r²SCAN+rVV10 run on amorphous 74.8In2O3-12.1Al2O3-13.1ZnO (mol%) (remark: a learned potential made the glass) finished: ρ = 6.50 g/cc
r²SCAN+rVV10 run on a-(Al2O3)0.364(SiO2)0.45(P2O5)0.116(Li2O)0.07 (remark: a learned potential made the glass) finished: ρ = 2.601 g/cc, modulus of elasticity = 82.514 GPa, cation coordination number (mean) = 4.170, mean bond length = 1.724 angstrom, energy of formation = -2.948 eV atom⁻¹
r²SCAN+rVV10 run on amorphous Ta77Ti16Nb7 oxide (remark: a learned potential made the glass) finished: ρ = 6.84 g/cc
r²SCAN+rVV10 run on a-Ge21Te46Se8S25 (at.%) (remark: a learned potential made the glass) finished: ρ = 4.543 g/cc, modulus of elasticity = 19.771 GPa, average number of nearest neighbors per atom = 2.480, mean bond length = 2.494 angstrom, energy of formation = -0.083 eV atom⁻¹
r²SCAN+rVV10 run on a-Sb48Te35Se17 (at.%) (remark: a learned potential made the glass) finished: ρ = 5.743 g/cc, modulus of elasticity = 21.589 GPa, average number of nearest neighbors per atom = 2.640, mean bond length = 2.837 angstrom, energy of formation = -0.035 eV atom⁻¹
r²SCAN+rVV10 run on amorphous Si35Zr15Te50 oxide (remark: a learned potential made the glass) finished: ρ = 4.40 g/cc
r²SCAN+rVV10 run on a-Ge38As32S30 (at.%) (remark: a learned potential made the glass) finished: ρ = 4.23 g/cc
r²SCAN+rVV10 run on a-(Ta2O5)0.389(MgO)0.361(HfO2)0.153(ZrO2)0.097 (remark: a learned potential made the glass) finished: ρ = 7.115 g/cc, modulus of elasticity = 107.281 GPa, cation coordination number (mean) = 5.658, mean bond length = 2.016 angstrom, energy of formation = -3.152 eV atom⁻¹
r²SCAN+rVV10 run on a-(HfO2)0.512(Al2O3)0.19(TiO2)0.298 (remark: a learned potential made the glass) finished: ρ = 6.484 g/cc, modulus of elasticity = 153.660 GPa, cation coordination number (mean) = 5.701, mean bond length = 1.987 angstrom, energy of formation = -3.471 eV atom⁻¹
r²SCAN+rVV10 run on a-(Ta2O5)0.242(TiO2)0.41(ZrO2)0.348 (remark: a learned potential made the glass) finished: ρ = 6.16 g/cc
a learned potential run on amorphous Si51Y42Sc7 oxynitride with 27% N finished: ρ = 3.928 g/cc, total atom concentration = 76.528 atoms/nm³, mean coordination number (CN) of cations = 5.227
a learned potential run on a-Se80Sb20 finished: ρ = 4.753 g/cc, total atom concentration = 32.698 atoms/nm³
r²SCAN run on amorphous W40Ni30P20B10 (remark: a learned potential made the glass) finished: ρ = 12.6 g/cc
r²SCAN+rVV10 run on a-(Al2O3)0.95(Ta2O5)0.05 (remark: a learned potential made the glass) finished: ρ = 3.540 g/cc, modulus of elasticity = 157.622 GPa, cation coordination number (mean) = 4.596, mean bond length = 1.817 angstrom, energy of formation = -3.212 eV atom⁻¹
a learned potential run on a-(SiO2)0.744(Al2O3)0.163(SrO)0.093 finished: ρ = 2.524 g/cc, total atom concentration = 69.246 atoms/nm³, mean coordination number (CN) of cations = 4.287
r²SCAN+rVV10 run on a-(TiO2)0.765(Ta2O5)0.235 (remark: a learned potential made the glass) finished: ρ = 5.716 g/cc, modulus of elasticity = 105.786 GPa, cation coordination number (mean) = 5.661, mean bond length = 1.951 angstrom, energy of formation = -3.175 eV atom⁻¹